DFT results

Task: estimate the PBEsol result for Pt3Pd2Co4Fe (Pmm2, orthorhombic).
Answer: mean Pd–neighbor distance (12 nearest neighbors) 2.640 Å

Q: What does r2SCAN give for Ag3Pt4Pd (Amm2, orthorhombic)?
A: The mean Pd–neighbor distance (12 nearest neighbors) is 2.823 Å.

Q: What does PBEsol give for Ni5Pt2Pd (Cmmm, orthorhombic)?
A: The mean Pd–neighbor distance (12 nearest neighbors) is 2.602 Å.

Q: What does r2SCAN give for PdRhRu12 (P2/m)?
A: The mean Pd–neighbor distance (12 nearest neighbors) is 2.713 Å and the mean Rh–neighbor distance (12 nearest neighbors) is 2.703 Å.

Task: estimate the r2SCAN result for Pd3Ag5Pt2Nb2 (Cm, monoclinic).
Answer: mean Pd–neighbor distance (12 nearest neighbors) 2.855 Å and mean Ag–neighbor distance (12 nearest neighbors) 2.858 Å

Q: What does PBEsol give for Ni6AuPd5Co2 (C2, monoclinic)?
A: The mean Pd–neighbor distance (12 nearest neighbors) is 2.649 Å and the mean Au–neighbor distance (12 nearest neighbors) is 2.702 Å.

Task: estimate the r2SCAN result for Pd5Cu2 (C2/m, monoclinic).
Answer: mean Pd–neighbor distance (12 nearest neighbors) 2.717 Å

Task: estimate the r2SCAN result for Sn3Pd5Cu3 (Cm, monoclinic).
Answer: mean Pd–neighbor distance (12 nearest neighbors) 2.802 Å and mean Cu–neighbor distance (12 nearest neighbors) 2.806 Å

Q: What does r2SCAN give for PdNiPt4Ir6 (P-1, triclinic)?
A: The mean Pd–neighbor distance (12 nearest neighbors) is 2.736 Å.

Q: What does r2SCAN give for PdCoPt6Fe8 (P-1, triclinic)?
A: The mean Pd–neighbor distance (12 nearest neighbors) is 2.720 Å.

Q: What does r2SCAN give for Pd2Ni3 (Pm)?
A: The mean Pd–neighbor distance (12 nearest neighbors) is 2.656 Å.

Q: What does r2SCAN give for PtPd7W2Mo2 (Pmm2, orthorhombic)?
A: The mean Pd–neighbor distance (12 nearest neighbors) is 2.764 Å.